Computed values

When D024 ZrPd3(0001) surface (space group P63/mmc) (11.5 Å thick film) is calculated with GGA-PBEsol, the work function is 4.76 eV.
When the (10-10) surface of Y2PdAs2 (yttrium palladium arsenide) (space group P63mc) (11.0 Å thick film) is calculated with r2SCAN+D3(BJ), the work function is 3.54 eV.
We ran HSE on Br1 Cu1 O2 Sr2(11-20) surface (space group R-3m) (8.0 Å thick film) and found that its theoretical minimum direct energy gap is 3.011 eV.
We ran LDA on Nb substituting for Ti in TiIrRhIn (space group I-4m2) (1 in 8) (remark: doubtful: it includes the strain energy of another functional's geometry) and found that its substitution energy is 1.05 eV.
We ran HSE on the neutral point defect Vac(Zr) (next to 2 C and 4 N) in C1 N1 Nb1 Zr1 (space group Pmm2) (pure-element reservoirs, 32-atom supercell) (remark: doubtful: it includes the strain energy of another functional's geometry) and found that its E_f is 4.42 eV.
When the neutral point defect F(i) in SrCuNiF6 (strontium copper nickel fluoride) (space group C2) (27 atoms per supercell) is calculated with GGA-PBEsol, the total spin magnetic moment of the cell is 10 Bohr magnetons and the largest local spin magnetic moment μ_spin is 1.818 Bohr magnetons.
We ran PBEsol+D3(BJ) on the (11-20) surface of GaAl2As3 (gallium aluminum arsenide) (space group P3m1) (8.0 Å thick film) (remark: doubtful: it includes the strain energy of another functional's geometry) and found that its γ_surf is 1.03 J/m^2.
We ran HSE on CmCl3(10-10) surface (space group P63/m) (6.4 Å thick film) and found that its total magnetic moment per atom is 1.75 μ_B/atom.
We ran LDA on the (100) surface of BaFe2Se4 (barium iron selenide) (space group I4/m) (11.5 Å thick film) (remark: doubtful: it includes the strain energy of another functional's geometry) and found that its γ_surf is 0.80 J/m^2.
When the (100) surface of CoAlGe (cobalt aluminum germanide) (space group P4/nmm) (5.8 Å thick film) is calculated with LDA, the work function is 4.78 eV.
We ran r2SCAN+rVV10 on Cr2CoGaO6 (chromium cobalt gallium oxide) (space group R3) (remark: doubtful: the moment doesn't fit the electron count, so bands are partly filled on this k-mesh) and found that its largest local spin magnetic moment μ_spin is 2.982 Bohr magnetons.
When the point defect Pt(Pd) (site 4 of 4) in Y2ZrPd9 intermetallic (space group P4/mmm) (1 of 18 replaced) is calculated with HSE, the average DOS within approximately ±0.4 eV of the Fermi level is 0.213 states/eV per atom.